Computed values

PET-OMat-S+D3(BJ) (machine-learned potential) gives monoclinic WMoSSe3 in P21/m a lowest zone-center optical phonon frequency (negative if imaginary) of 22.54 cm⁻¹.